First-principles data

crystal	case	theory	ETS − EIS, with the adsorbed reactant as initial state [eV]	transition-state energy relative to the separately adsorbed products [eV]	energy of the activated complex relative to the reactant in the gas phase [eV]	transition-state energy relative to that on the clean surface, both referenced to the gas phase [eV]
formation of C* and O* from CO* on Ru(0001) already covered by 9.8 CO per nm²	1.02 nm² cell	RPBE//rev-vdW-DF2	2.75	1.93	1.81	1.04